First-principles data

PBEsol (partly with r²SCAN force constants) + T-matrix and Boltzmann transport gives a manganese dopant on a carbon site in zincblende silicon carbide (charge +2, 3 unpaired electrons, Mn relaxed off the site, like an interstitial beside a vacancy, no free-carrier scattering, 1e20 defects/cm³, 300 K, relaxation-time approximation) (remark: the same calculation in r2SCAN missed its lab check on dopants that give free carriers; the defect's scattering is probably a little low; leaves out scattering by the defect's spin or reorientation; may not be converged in the phonon mesh; from a small supercell, whose images affect the defect strongly) a phonon frequency f_50 at 50% of the accumulated κph of 1.8 THz and a phonon mean free path Λ corresponding to a normalized cumulative thermal conductivity of 50% of 2900 nm.